Simulation summary

Task: estimate the harmonic transition-state theory on r2SCAN+rVV10//rev-vdW-DF2 result for the loss of adsorbed cyclo[CH₂CHCHCHCHCH] from adsorbed Ir(cyclo[CH₂CHCHCHCHCH])(MeCp), leaving adsorbed Ir(MeCp), on Ir(111) (remark: the same calculation in rev-vdW-DF2 missed its lab check on barriers; an adsorbate's ring lies on the surface, and has nearly left its metal; the barrier may be far too high, as the path may not begin at the reactant's lowest pose).
Answer: log10 of the forward rate constant in s⁻¹ (200 °C) 5.6, log10 of the forward rate constant in s⁻¹ (300 °C) 7.1 and log10 of the forward rate constant in s⁻¹ (400 °C) 8.2

Task: estimate the harmonic transition-state theory on r2SCAN+rVV10//rev-vdW-DF2 result for the reaction Ru(C2H5)Cp(CO)2* → Ru(C2H4)Cp(CO)2* + H* on Ru(10-15) precovered with 11.8 H per nm² (A = 1.69 nm²) (remark: the same calculation in rev-vdW-DF2 missed its lab check on clean surfaces' barriers; the barrier may be too high, as the path starts above the reactants' lowest state; may be too fast, as any rise to the separated fragments isn't counted).
Answer: log10 of the forward rate constant in s⁻¹ (200 °C) -0.8, log10 of the forward rate constant in s⁻¹ (300 °C) 1.5, log10 of the forward rate constant in s⁻¹ (400 °C) 3.1 and log10 of the reaction probability per collision from the gas (300 °C, if the layer doesn't block it) 0.0

Task: estimate the harmonic transition-state theory on RPBE//rev-vdW-DF2 result for the loss of one Cl atom from adsorbed MoCl₅ to the Mo(110) surface, leaving MoCl₄* and Cl*, at a silicon precoverage of 10.7 atoms per nm² (A = 1.12 nm²) (remark: an adsorbed state may be short-lived; it may split as it lands; no saddle, as the path falls straight to the products; may be too fast, as any rise to the separated fragments isn't counted).
Answer: log10 of the forward rate constant in s⁻¹ (200 °C) 8.7, log10 of the forward rate constant in s⁻¹ (300 °C) 9.3 and log10 of the forward rate constant in s⁻¹ (400 °C) 9.8

Q: What does harmonic transition-state theory on r2SCAN+rVV10//rev-vdW-DF2 give for the H-transfer step from adsorbed CH₃CH₂CH₃ to the Rh(100) surface, CH₃CH₂CH₃* → CH₃CH₂CH₂* + H* (remark: the same calculation in rev-vdW-DF2 missed its lab check on barriers)?
A: The log10 of the forward rate constant in s⁻¹ (200 °C) is 9.0, the log10 of the forward rate constant in s⁻¹ (300 °C) is 9.5, the log10 of the forward rate constant in s⁻¹ (400 °C) is 9.9, the log10 of the backward rate constant in s⁻¹ (300 °C, per site at unit coverages) is 7.4 and the log10 of the reaction probability per collision from the gas (300 °C) is -0.6.

Task: estimate the harmonic transition-state theory on RPBE//rev-vdW-DF2 result for the fragmentation of adsorbed CH₂CHCH into C₂H₂ and CH₂ adspecies on Al-terminated NiAl(100).
Answer: log10 of the forward rate constant in s⁻¹ (200 °C) 0.7, log10 of the forward rate constant in s⁻¹ (300 °C) 2.9, log10 of the forward rate constant in s⁻¹ (400 °C) 4.5 and log10 of the backward rate constant in s⁻¹ (300 °C, per site at unit coverages) -1.6

Q: What does harmonic transition-state theory on optB88-vdW//rev-vdW-DF2 give for the reaction SiH2I2* → SiH2I* + I* on Si-terminated CoSi2(111) precovered with 6.3 I per nm² (1.12 nm² cell) (remark: the same calculation in rev-vdW-DF2 missed its lab check on clean surfaces' barriers; the layer has a lower arrangement that the search missed; a lower path may have been missed)?
A: The log10 of the forward rate constant in s⁻¹ (200 °C) is -0.8, the log10 of the forward rate constant in s⁻¹ (300 °C) is 1.5, the log10 of the forward rate constant in s⁻¹ (400 °C) is 3.1 and the log10 of the reaction probability per collision from the gas (300 °C, if the layer doesn't block it) is -10.4.